DFT results

PBEsol on HSE06 geometries run on monoclinic HfO2 (space group P21/c), Lu on Hf's site next to W on Hf's site, charge 0, spin 1/2, about C1 symmetry, nucleus: Hf with 7 O at 2.04 to 2.23 Å, 3.41 Å from the atom with the most spin (remark: hardly checked against measurements for such a metal; the isotropic part lacks core polarization) finished: ¹⁷⁷Hf Fermi contact hyperfine interaction = 30.4 MHz, axial part (A∥ − A_iso)/2 of the ¹⁷⁷Hf hyperfine tensor = 1.07 MHz